First-principles data

Q: What does HSE06 give for the tungsten vacancy paired with a chlorine substitutional on selenium in 2H-WSe₂ (space group P6₃/mmc) (2H polytype, at the measured lattice, charge 0, C1 but nearly Cs symmetry) (remark: the ground state's spin is unsure)?
A: The average distance between the defect Cl atom and 2 neighboring W atoms is 2.433 angstrom.

Q: What does r²SCAN-D4/SMD//B3LYP-D4 give for SiH(SiH₃)₂-H + HF (Si-H cleavage in water, Si cluster model) (4 additional explicit water molecules, 1 M etchant, associative mechanism) (remark: this method missed its lab check; no saddle was found, so a constrained structure stands in for it)?
A: The G_rel of the 1st TS (forming Si–F bond, 25 °C, zero at separated reactants) is 76.0 kJ/mol.

Q: What does optB86b-vdW on r²SCAN geometries give for vacancy-mediated migration of lanthanum in W (space group Pm3̄n) (substitutional on the W site, paired with V_W) (remark: the same calculation in r2SCAN missed its lab check on differences between solutes)?
A: The Q with thermal equilibrium vacancies is 5.04 eV and the activation energy for diffusion with a frozen-in vacancy concentration is 1.43 eV.

Q: What does RPBE//r²SCAN+rVV10 give for the reaction Ba* + CO(g) → Ba(CO)* at a top Ba atom (originally bonded to 7 F) on (111)-oriented BaF₂ surface (lateral cell area of 1.48 nm²) (remark: not checked against measurements)?
A: The reaction energy ΔE for taking up the ligand is -0.01 eV.

Task: estimate the r²SCAN+rVV10//rev-vdW-DF2 result for Cu(P(CH3)3)Cp adsorbed on Cu(111) (remark: the same calculation in rev-vdW-DF2 missed its lab check on binding energies).
Answer: harmonic Gibbs free energy of adsorption at 10 Pa and 200 °C -0.87 eV, harmonic Gibbs free energy of adsorption at 10 Pa and 300 °C -0.60 eV and harmonic Gibbs free energy of adsorption at 10 Pa and 400 °C -0.34 eV

Task: estimate the r²SCAN+rVV10 result for Ga-La co-doped wurtzite AlN with 12.5% Ga and 12.5% La on the cation sites (fully relaxed, one Al₃₆Ga₆La₆N₄₈ SQS, uniform switching through the layered hexagonal (P6_3/mmc) structure).
Answer: mean displacement of the anion sublattice relative to the cation sublattice 1.220 angstrom and Z* of an anion averaged over its travel -2.97 e

Task: estimate the r²SCAN+rVV10 result for the band of the antisymmetric C-H stretch of CH3 bonded to O (6 modes per cell) at the reacting site before the step O-Hf(OMe)3* → O-HfH(OMe)2* + H2C=O (earlier: Hf(OMe)4 monomer binds at O-H and loses OMe as MeOH) on OH-terminated α-cristobalite SiO₂(101) with 4.9 single Si-OH groups per nm² (lateral cell size 1.6 nm²) (remark: such values missed their lab check in r2SCAN+rVV10).
Answer: intensity-weighted harmonic frequency ΣI_iω_i/ΣI_i 3063 cm-1, anharmonic frequency (Morse estimate) 2931 cm-1 and ν̃_harm with H replaced by ²H 2272 cm-1

Q: What does RPBE//rev-vdW-DF2 give for the reaction MoO2(acac)2(g) + 11/3 O3(g) → Mo(s) + 10 CO(g) + 7 H2O(g) (acac: acetylacetonate) (remark: this method missed its lab check, putting depositions too far uphill)?
A: The ΔE_elec of reaction is -16.47 eV, the reaction free energy ΔG(T = 200 °C, p_i = 1 bar for each gas) is -26.25 eV, the reaction free energy ΔG(T = 300 °C, p_i = 1 bar for each gas) is -28.15 eV and the reaction free energy ΔG(T = 400 °C, p_i = 1 bar for each gas) is -30.04 eV.